Computed values

C5H15Cl2NPW [No. 2] was studied in r2SCAN+rVV10, where its average N Bader charge equals -1.18 e, its average H Bader charge equals 0.07 e, its average W Bader charge equals 1.41 e, its average C Bader charge equals -0.35 e, its average P Bader charge equals 1.77 e and its average Cl Bader charge equals -0.67 e.
MgCoSn3 [No. 12] was studied in r2SCAN, where its N(E_F) equals 0.36 per eV per atom.